Computed values

Formula & Space group & System & Method & Remark & Result \\
\hline
WCr10 & C2/m & - & DFT (r2SCAN) & - & electronic DOS in a window of about ±0.4 eV centered on the Fermi energy 0.673 states/eV per atom \\
CuSbN2 & I-42d & - & DFT (LDA) & doubtful: it includes the strain energy of another functional's geometry & ΔHf 0.35 eV per atom \\
orthorhombic As3 S1 Sc4 & Cmmm & - & r2SCAN+D3(BJ) & - & ΔHf -1.83 eV per atom \\
trigonal Nb1 Pt1 S6 Sn1 & P3m1 & at 1 gigapascals & rev-vdW-DF2 & - & mean atomic volume 19.8 A^3/atom \\
tetragonal Ca2 O5 Sc2 & P4/mmm & - & r2SCAN+rVV10 & doubtful & mh* (harmonic average over directions) 1.156 m_e \\
orthorhombic ordered LaCuAl0.5In0.5Ga2 & Pmm2 & ε_biax = +0.75% in the (100) plane & DFT-PBEsol & - & electronic DOS in a window of about ±0.2 eV centered on the Fermi energy 0.280 states/eV per atom; ΔE vs. the undeformed cell 1.145 meV atom⁻¹; average in-plane stress (tensile positive) 1.280 GPa \\
cubic Al1 Cd1 Hf1 Pd1 & F-43m & - & HISS & - & C44 51.44 GPa; ν (Hill average) 0.411 \\
rhombohedral Ag1 Ga1 S1 Te1 & R3m & - & rev-vdW-DF2 & - & lowest zone-center optical phonon frequency (negative if imaginary) -45.22 1/cm \\
orthorhombic Ge3 Ni1 Pt5 & Amm2 & at 12 gigapascals & DFT (r2SCAN) & - & distance from Ge to its farthest first-shell neighbor 2.870 Å; relative volume change -5.357 % \\
trigonal Ag1 F3 Li2 & P-3m1 & - & DFT (LDA) & - & mean atomic volume 9.2 A^3/atom \\
cubic Ga1 Mn2 Mo1 & Fm-3m & - & DFT-PBEsol & - & electronic DOS in a window of about ±0.2 eV centered on the Fermi energy 0.825 states/eV per atom; avg. Fermi velocity vF 2.222 10⁵ m/s; spin polarization ratio near the Fermi energy -72.45 %; shear modulus (VRH average) 103.7 GPa; isotropic Young's modulus in the Voigt–Reuss–Hill (VRH) scheme 273.2 GPa; C11 348.1 GPa \\
orthorhombic As4 B1 In4 P1 & Imm2 & - & DFT (r2SCAN) & - & mean atomic volume 24.5 A^3/atom \\
ScNiBi2 & P4/nmm & at 2 GPa & mBEEF & - & electronic DOS in a window of about ±0.2 eV centered on the Fermi energy 0.566 states/eV per atom \\
tetragonal Cl1 F1 Na1 & I4/mmm & ε_biax = -0.8% in the (110) plane & hybrid DFT (HSE06) & - & calculated energy gap 3.67 eV \\
KLaP & Imm2 & at 6 GPa & DFT (r2SCAN) & doubtful: the average over energy may be far from the value at the Fermi level itself, and can even change the other way & electronic DOS in a window of about ±0.2 eV centered on the Fermi energy 0.492 states/eV per atom \\
ZrFeRhTl & F-43m & - & DFT (r2SCAN) & - & electronic DOS in a window of about ±0.2 eV centered on the Fermi energy 0.288 states/eV per atom; avg. Fermi velocity vF 2.291 10⁵ m/s; shear modulus (VRH average) 80.10 GPa; isotropic Young's modulus in the Voigt–Reuss–Hill (VRH) scheme 208.4 GPa; C11 258.8 GPa; C12 132.1 GPa \\